First-principles data

HSE06, as a correction to r2SCAN+rVV10 predicts that a (010) slab of RbCuTiO3 (rubidium copper titanium oxide) (space group Cmcm) has an IP_HSE06 of 3.06 eV and an EA (HSE06, most stable surface) of 0.26 eV.
HSE06, as a correction to r2SCAN+rVV10 predicts that a (100) slab of Cr2Ge3O12 (space group C2/c) has an IP_HSE06 of 8.90 eV and an electron affinity (EA) from the HSE06 hybrid functional of 6.48 eV.
HSE06, as a correction to r2SCAN+rVV10 gives a (001) slab of KCuSnSe3 (potassium copper tin selenide) (space group C2/c) (against: TiO2) an IP_HSE06 of 4.44 eV and an electron affinity (EA) from the HSE06 hybrid functional of 3.54 eV.
HSE06, as a correction to r2SCAN+rVV10 gives a (111) slab of RbY3F10 (rubidium yttrium fluoride) (space group Fm-3m) an IP_HSE06 of 9.92 eV and an electron affinity (EA) from the HSE06 hybrid functional of 0.61 eV.
HSE06, with the vacuum from r2SCAN+rVV10 gives a (100) slab of WMoS4 (tungsten molybdenum sulfide) (space group Amm2) an IP_HSE06 of 5.62 eV and an electron affinity (EA) from the HSE06 hybrid functional of 4.16 eV.
HSE06, as a correction to r2SCAN+rVV10 gives a (110) slab of Cs2AgYCl6 (cesium silver yttrium chloride) (space group Fm-3m) (against: InP) (remark: about 1.4 eV less on a face of like energy) an IP_HSE06 of 7.54 eV and an electron affinity (EA) from the HSE06 hybrid functional of 2.13 eV.
HSE06, as a correction to r2SCAN+U+rVV10 predicts that a (0001) slab of NiVTcO7 (nickel vanadium technetium oxide) (space group R-3) has an IP_HSE06 of 9.57 eV and an EA (HSE06, most stable surface) of 6.20 eV.
HSE06, as a correction to r2SCAN+rVV10 predicts that the (11-20) surface of BaSnF6 (space group R-3) (against: CdTe) has an IP_HSE06 of 11.20 eV and an electron affinity (EA) from the HSE06 hybrid functional of 3.63 eV.
HSE06, as a correction to r2SCAN+rVV10 gives a (10-10) slab of CaSnF6 (calcium tin fluoride) (space group P-31c) (against: Si) (remark: about 0.8 eV less on a face of like energy) an IP_HSE06 of 12.38 eV and an electron affinity (EA) from the HSE06 hybrid functional of 4.30 eV.
HSE06, as a correction to r2SCAN+rVV10 predicts that a (100) slab of CsZn2AlTe4 (cesium zinc aluminum telluride) (space group Ima2) has an IP_HSE06 of 3.95 eV and an EA (HSE06, most stable surface) of 1.04 eV.
HSE06, as a correction to r2SCAN+rVV10 gives the (010) surface of LiCuSiS3 (space group Cc) (against: water) (remark: a learned potential puts a cut that couldn't be used 0.08 J/m² lower) an IP_HSE06 of 6.18 eV and an electron affinity (EA) from the HSE06 hybrid functional of 3.17 eV.
HSE06, as a correction to r2SCAN+rVV10 predicts that a (01-12) slab of BeCO3 (space group P3121) has an IP_HSE06 of 9.16 eV and an electron affinity (EA) from the HSE06 hybrid functional of 1.10 eV.
HSE06, as a correction to r2SCAN+rVV10 gives a (101) slab of CsTbTeCl2 (space group Pnma) (against: Si) (remark: 4f levels left out) an IP_HSE06 of 4.93 eV and an electron affinity (EA) from the HSE06 hybrid functional of 2.35 eV.